transition-state theory on HSE06-D3(BJ)//r2SCAN+rVV10 run on OH-terminated amorphous SiO2 (4.1 OH nm⁻²), bis(ethylcyclopentadienyl)ruthenium adsorbed on a full inhibitor layer of (dimethylamino)trimethylsilane (bound by SiMe3(NMe2) + H* → SiC3H9* + C2H7N; 2.8 per nm²), 1.45 nm² cell, gas at 10 Pa (remark: not checked against measurements; one patch of a glass that a learned potential made; the slab has a lower form; with estimated vibrations) finished: log10(θ) at adsorption-desorption equilibrium for the intact molecule, 250 °C, reactions ignored = -8.5
transition-state theory on HSE06-D3(BJ)//r2SCAN+rVV10 run on amorphous Si3N4 with 4.3 NH2 and 4.3 NH per nm², (cyclopentadienyl)tris(dimethylamido)hafnium adsorbed on a full inhibitor layer of butanal (bound by butanal → C4H8O*; 0.9 per nm²), 1.16 nm² cell, gas at 10 Pa (remark: not checked against measurements; one patch of a glass that a learned potential made; the slab has a lower form; with estimated vibrations) finished: log10(θ) at adsorption-desorption equilibrium for the intact molecule, 250 °C, reactions ignored = -3.8